Calculated properties

Crystal  Space group  Case  Method  Remark  Result  experimental value
As1 Ca3 N1  Pnma  -  r2SCANh  -  calculated band gap 1.79 eV  -
monoclinic ZnWO₄  -  -  r2SCAN+rVV10  -  density 8.00 g/cm³; energy above competing phases -74 meV/atom; cohesive energy 5.76 eV/atom  density = 7.872 g/cm³ (wolframite, 298 K, X-ray diffraction)
Zn2Mo3O8  P63mc  N on O's site  the study of a defect (r2SCAN, against HSE06's band edges)  -  defect's formation energy in mid-gap, under the growth that favours it 1.29 eV  -
Cu1 Er2 K1 Se4  Cmcm  (011) face  r²SCAN  -  surface energy 0.55 J/m2  -
Cd3 S2 Se1  Fdd2  -  G0W0 with spin-orbit coupling  -  calculated band gap 2.05 eV  -
C2 Pb1 Ti3  P6₃/mmc  -  r²SCAN  -  density 7.58 g/cm³; energy above competing phases -17 meV/atom; cohesive energy 6.15 eV/atom; states at Fermi level 0.34 per eV per atom  -
HfSn2  P6222  (11-21) surface  r²SCAN  on (11−21), next to Hf  barrier to splitting adsorbed NH3 in r2SCAN 1.10 eV; energy of NH3's fragments side by side in r2SCAN -1.44 eV; transition-state energy for splitting NH3 in r2SCAN -0.268 eV  -
F1 La5 N4  Immm  (011) face  r²SCAN  -  surface energy 0.67 J/m2  -
orthorhombic Mo₂NiB₂  -  (112) face  the study of adsorption in BEEF-vdW (on RPBE's structures)  -  spread of the adsorption energy of H over BEEF-vdW's ensemble 0.07 eV  -
Ag5 Au4 Zn2  C2/m  -  r²SCAN  -  density 13.14 g/cm³; energy above competing phases 28 meV/atom; cohesive energy 2.91 eV/atom; states at Fermi level 0.24 per eV per atom  -
Mg1 O5 Pb2  Cmcm  -  QSGW with the vertex  -  band gap by QSGW with the vertex 2.45 eV; least direct gap by QSGW with the vertex 2.81 eV  -
Zr7N8  P-1  (-212) surface  GGA-PBEsol  -  surface energy 1.44 J/m2  -
Cu1 Ge1 P1 Se1  Pca2₁  -  r²SCAN  -  net moment 0.00 μB/atom  -
Ag2Ga2TeSe3  C2  (11-1) surface  r²SCAN  -  surface energy 0.32 J/m2  -
Cs2 Ge2 S5  C2/c  (100) face  r2SCAN+rVV10  -  ionization energy 5.44 eV  -
Co1 Hf1 Si1  Pnma  -  r²SCAN  -  shear modulus 106 GPa; Young's modulus 265 GPa  -